First-principles data

When Tl2GaCrCl6 (P-1) is calculated with r²SCAN+U+rVV10, the ΔEf is -1.2 eV atom⁻¹.
When HfZrPd4Al2 (P-6m2) is calculated with r²SCAN, the worst-axis resistivity scaling figure of merit ρ0 × λ is 17.7 ×10⁻¹⁶ Ω m².
When PdPtGa (Pnma) is calculated with r²SCAN, the number of electrons in occupied 4d states per Pd atom is 9.3, the normalized first moment of the occupied Pd 4d projected density of states about EF is -2.99 eV, the number of electrons in occupied 5d states per Pt atom is 9.0, the normalized first moment of the occupied Pt 5d projected density of states about EF is -3.36 eV, the number of electrons in occupied 4s states per Ga atom is 1.1 and the normalized first moment of the occupied Ga 4s projected density of states about EF is -7.39 eV.
When BaMgSn (Pnma) is calculated with r²SCAN shifted to the HSE06 gap with spin–orbit coupling, the computed onset energy in excess of the band gap Eg is 0.14 eV, the direct optical absorption onset E_onset at 10 μm⁻¹ is 1.05 eV, the direct absorption coefficient at 589 nm is 59 per μm and the limiting efficiency of a 0.5-micrometre-thick solar cell based on the direct absorption spectrum is 0.2 %.
We ran r²SCAN+rVV10 on RbZnRuBr6 (P312) and found that its site-projected magnetic moment of Ru is 0.75 μ_B.
We ran r²SCAN+rVV10 shifted to the HSE06 gap on Ag4Br3Cl (Pmmn) and found that its computed onset energy in excess of the band gap Eg is 0.29 eV, its direct optical absorption onset E_onset at 10 μm⁻¹ is 4.36 eV, its direct absorption coefficient at 589 nm is 0.00 per μm and its limiting efficiency of a 0.5-micrometre-thick solar cell based on the direct absorption spectrum is 7.6 %.
When Ca2P (Fm-3m) is calculated with r²SCAN+rVV10, the mean net atomic charge of Ca from Bader analysis is 1.29 e and the mean net atomic charge of P from Bader analysis is -2.58 e.
We ran r²SCAN on Co6NiPt12 (R-3) and found that its net spin moment is 0.9 μ_B/atom.
When TiAl2Ge (I4/mmm) is calculated with r²SCAN, the nearest-neighbour spacing d(Al–Al) is 2.67 Å and the shortest Ti–Ge distance is 2.67 Å.
We ran r²SCAN on Mg4AlB10 (P6/mmm) and found that its interband imaginary permittivity ε″ at 0.5 eV is 18, its interband imaginary permittivity ε″ at 0.75 eV is 3.7, its interband imaginary permittivity ε″ at 1 eV is 5.4, its interband imaginary permittivity ε″ at 1.25 eV is 7.3, its interband imaginary permittivity ε″ at 1.5 eV is 3.1 and its interband imaginary permittivity ε″ at 2 eV is 4.9.
We ran r²SCAN on AcAg2InF8 (P2/m) and found that its Vzz(Ag) is 3.97 ×10²¹ V/m², its EFG asymmetry (Ag) is 0.66, its Vzz(In) is 13.0 ×10²¹ V/m², its EFG asymmetry (In) is 0.45, its abs(CQ) for In is 242 MHz and its position of the highest-frequency peak in the indium NQR spectrum is 39.6 MHz.
When NaLiSc2F8 (Cmmm) is calculated with r²SCAN, the ΔEf is -3.8 eV atom⁻¹.
When Tl3BiSe4 (R-3m) is calculated with r²SCAN+rVV10, the number of electrons in occupied 4p states per Se atom is 4.5 and the normalized first moment of the occupied Se 4p projected density of states about EF is -2.76 eV.
When CaLa3Sb4 (Pm-3m) is calculated with r²SCAN+rVV10 (remark: metallic, and in good metals electrons carry most of the heat), the B/G is 2.53, the longitudinal speed of sound is 3.75 km s⁻¹, the S-wave velocity VS is 1.91 km s⁻¹, the vm is 2.14 km s⁻¹, the Debye temperature is 196 K and the lower limit of lattice thermal conductivity is 0.40 W/mK.
When Y5Au2Si2 (Cmce) is calculated with r²SCAN, the unscreened Drude plasma frequency ħω_p is 2.21 eV, the minimum Drude plasma frequency over polarization directions is 1.40 eV, the ħω of the lowest plasmon is 13.57 eV, the LSPR quality factor −ε′/ε″ (λ = 633 nm) is 0.05, the solar absorptance at zero transmittance is 47 % and the light transmittance τv of a 10 nm layer is 35 %.
In the lab, GdAl2 (Fd-3m) shows a density of 5.689 g/cm³ (X-ray density) and a bulk modulus of 78 GPa. When GdAl2 (Fd-3m) is calculated with r²SCAN, the shear modulus G is 68.5 GPa, the elastic modulus (E) is 161 GPa, the Poisson's coefficient ν is 0.17, the density ρ is 5.72 g/cm^3, the B is 81.7 GPa and the elastic anisotropy index Aᵁ is 0.01.